InGaZnO<sub>4</sub> in the amorphous state, O atom (neighbours Ga at 1.93 Å (which has 4 O), Ga at 1.99 Å (5 O), Zn at 2.11 Å (5 O), In at 2.17 Å (3 O); 3.02 Å from the defect) at an O vacancy holding one H (charge 0; as H on metal; the missing O was bonded to 1 In and 3 Zn; nearest metals In at 1.6 Å, Zn at 2.2 Å, Zn at 2.3 Å, Zn at 3.0 Å and In at 3.2 Å) by LAK on r2SCAN geometries (remark: a learned potential made the glass; it may ionize in a larger cell; this form is never the stable one in HSE06) -> integrated s spin density within the atom's PAW sphere 0.005 electrons, p component of the local spin magnetization in the PAW sphere 0.042 electrons